At the rev-vdW-DF2 level, SiH3 adsorbed on Si-terminated NbSi2(10-12) precovered with 16.9 Nb per nm² (1.53 nm² cell) (remark: the surface itself rearranges; the layer rearranges into a lower form than its reference; an adsorbed state may be short-lived; the layer is metastable) shows a shortest bond from adsorbate Si to surface Nb of 2.60 Å, a shortest bond from adsorbate H to surface Nb of 1.97 Å and a longest Si-H bond length within the adsorbate of 1.76 Å.